First-principles data

According to DFT (r2SCAN), cubic K$_4$Pa$_3$NbO$_{12}$ in Im-3m has an E(VB) − E(VB−1) of 0.00 eV.

According to r²SCAN+rVV10, monoclinic La$_6$Ge$_2$SiTe$_3$ in C2/m has a R(450 nm) of 36 %, a R(550 nm) of 33 %, a R(633 nm) of 29 % and a R(650 nm) of 31 %.

At the DFT (r2SCAN) level, rhombohedral CsBe$_2$ScF$_8$ in R-3 shows a 5p-projected electron count per Cs site in the occupied bands of 5.9, a Cs 5p-band center vs. VBM (occupied states) of -3.73 eV, a 3d-projected electron count per Sc site in the occupied bands of 1.0, a Sc 3d-band center vs. VBM (occupied states) of -3.10 eV, a 2p-projected electron count per F site in the occupied bands of 5.6 and a F 2p-band center vs. VBM (occupied states) of -1.97 eV.

At the r²SCAN+U level, hexagonal EuCoOSe in P6$_3$mc shows a ⟨μ$_{spin}$(Eu)⟩ including induced moments of 6.88 μB and a ⟨μ$_{spin}$(Co)⟩ including induced moments of 2.89 μB.

At the DFT (r2SCAN) level, rhombohedral Ca$_3$Pd$_2$Cu$_7$ in R-3m shows a DOS(E$_F$) of 0.42 per eV per atom.

According to DFT (r2SCAN), tetragonal Sc$_6$CoRu in I4/mmm has a lightness (L*) of 73, an a* (CIELAB colour) of 0.00, a b* of 1 and a C* of 1.

At the DFT (r2SCAN) level, hexagonal Mg$_3$PdPt$_2$Ga$_3$ in P-62m shows a ρλ product along the least favorable axis of 14.4 ×10⁻¹⁶ Ω m².

According to DFT (r2SCAN), monoclinic NiRh$_3$B$_2$ in C2/m has a shortest Ni–B distance of 2.06 angstrom and a shortest Rh–B distance of 2.11 angstrom.

At the DFT (r2SCAN) level, Ti3CAs in Cmcm shows a mean Bader effective charge Q$_B$ of Ti of 1.31 e, a mean Bader effective charge Q$_B$ of C of -2.14 e and a mean Bader effective charge Q$_B$ of As of -1.78 e.

According to r²SCAN+rVV10, K2AgLaCl6 in P21/c has a 3p-projected electron count per K site in the occupied bands of 6.0, a K 3p-band center vs. VBM (occupied states) of -12.23 eV, a 4d-projected electron count per Ag site in the occupied bands of 9.9, an Ag 4d-band center vs. VBM (occupied states) of -1.41 eV, a 5d-projected electron count per La site in the occupied bands of 1.6 and a 4f-projected electron count per La site in the occupied bands of 0.2.

At the DFT (r2SCAN) level, hexagonal CaRh$_2$Si in P6$_3$/mmc shows a Fermi-level DOS projected onto Ca 3d orbitals (per eV per Ca atom) of 0.22, a Fermi-level DOS projected onto Rh 4d orbitals (per eV per Rh atom) of 0.47 and a Fermi-level DOS projected onto Si 3p orbitals (per eV per Si atom) of 0.42.

According to DFT (r2SCAN), BaH2P2O6·2H2O in C2221 has an energy above the convex hull of 49 meV per atom, a cohesive energy (E$_{coh}$) of 4.47 eV/atom and a density of 3.03 g/cm^3.

According to DFT (r2SCAN), orthorhombic Mn$_3$Fe$_5$ in Pmm2 has a Fermi-level DOS projected onto Mn 3d orbitals (per eV per Mn atom) of 0.50 and a Fermi-level DOS projected onto Fe 3d orbitals (per eV per Fe atom) of 0.71.

At the r²SCAN+rVV10 shifted to the HSE06 gap level, monoclinic RbCdBr$_2$F in P2$_1$/m shows an absorption threshold for vertical transitions at α = 1 μm⁻¹ of 4.42 eV, a calculated blueshift of the absorption onset from the bandgap of 0.21 eV, an absorption threshold for vertical transitions at α = 10 μm⁻¹ of 5.11 eV, a linear absorption coefficient (direct transitions, 589 nm) of 0.00 per μm and a photovoltaic efficiency limit of a 0.5 μm film from direct optical transitions of 0.0 %.

According to DFT (r2SCAN), tetragonal TiCr$_2$Mn$_3$ in P4/mmm has a shortest Cr–Mn distance of 2.62 angstrom and a shortest Ti–Mn distance of 2.69 angstrom.

According to DFT (r2SCAN), orthorhombic Sr$_2$PdAuGa$_4$ in Amm2 has a mean Bader effective charge Q$_B$ of Sr of 1.37 e, a mean Bader effective charge Q$_B$ of Pd of -1.07 e, a mean Bader effective charge Q$_B$ of Au of -1.30 e and a mean Bader effective charge Q$_B$ of Ga of -0.09 e.